Simulation summary

Crystal, Symmetry, Method, ε_2 at 0.5 eV excluding the intraband (Drude) term, ε_2 at 0.75 eV excluding the intraband (Drude) term, ε_2 at 1 eV excluding the intraband (Drude) term, ε_2 at 1.25 eV excluding the intraband (Drude) term, ε_2 at 1.5 eV excluding the intraband (Drude) term, ε_2 at 2 eV excluding the intraband (Drude) term
orthorhombic Y5MgAu6, "Immm, No. 71", r2SCAN, 109, 42, 22, 12, 8.3, 6.4